DFT results

We ran transition-state theory on r2SCAN+rVV10 on the reaction H2S → SH* + H* (dissociative adsorption) on bare GaAs film surface, (110) orientation (slab model with a 1.35 nm² lateral cell) (remark: this method missed its lab check on barriers) and found that its log10 of the rate constant of crossing the barrier in s⁻¹ (from the adsorbed state, 400 °C) is 6.1.

We ran transition-state theory on r2SCAN+rVV10 on the reaction O-TaCl4* + AlEt3 → O-TaEtCl3* + AlEt2Cl (ligand swap with a co-reactant; following O-H* + TaCl5 → O-TaCl4* + HCl; the grafted Ta is bonded to one O and one OH of the surface) on α-cristobalite SiO2(101) with single silanols (one OH per surface Si) at 4.9 per nm² (slab model with a 1.63 nm² lateral cell) (remark: not checked against measurements; a lower path may exist; the products lie above the transition state) and found that its log10 of the rate constant of crossing the barrier in s⁻¹ (from the adsorbed state, 100 °C) is 6.9, its log10 of the rate constant of crossing the barrier in s⁻¹ (from the adsorbed state, 200 °C) is 8.0, its log10 of the rate constant of crossing the barrier in s⁻¹ (from the adsorbed state, 300 °C) is 8.8 and its log10 of the rate constant of crossing the barrier in s⁻¹ (from the adsorbed state, 400 °C) is 9.3.